Calculated properties

Compound; Space group; Case; Functional; Remark; Substitution energy [eV]
sulphur trioxide; P2₁/c; point defect Br_O (site 1 of 3), sublattice concentration 1/24; DFT-LDA; doubtful: it includes the strain energy of another functional's geometry; 2.97
WRh₃; P6₃/mmc; tungsten-site vanadium, sublattice concentration 1/6; r2SCAN+rVV10; -; -0.62
Sr3WO6; R-3; Ta substituting for W (site 1 of 2), 1 in 4; DFT-LDA; doubtful: it includes the strain energy of another functional's geometry; 0.12
Ag₂CdSiS₄; Pmn2₁; point defect Zn_Ag, sublattice concentration 1/8; HSE06 hybrid DFT; -; 0.85
magnesium aluminum oxide; I4₁/amd; point defect Pt_Al, sublattice concentration 1/8; DFT (PBEsol); -; 7.99
Ca₄Ni; R3̄m; point defect Co_Ni, sublattice concentration 1/7; DFT-LDA; doubtful: it includes the strain energy of another functional's geometry; 0.95
Cu₄Zn₅; I4/mmm; point defect Cd_Zn (next to 6 Cu and 6 Zn), sublattice concentration 1/15; DFT-LDA; doubtful: it includes the strain energy of another functional's geometry; 0.75
Ti₃Cu₄In; P4/mmm; point defect Sn_In, sublattice concentration 1/4; PET-OMat-S (machine-learned potential); -; -0.16
PuPt₅; F4̄3m; point defect Ni_Pt (6-fold site), sublattice concentration 1/20; DFT (PBEsol); not the ground state; 0.03
rhombohedral graphite (carbon); -; point defect Ge_C, sublattice concentration 1/64; r2SCAN+rVV10+SOC; -; 5.97
Sc4PtCu2Al; R-3m; Ni substituting for Cu, 1 in 8; SevenNet-0 (machine-learned potential); -; -0.41
delafossite PdCoO₂; -; point defect Re_Co, sublattice concentration 1/7; DFT-LDA; doubtful: it includes the strain energy of another functional's geometry; 1.56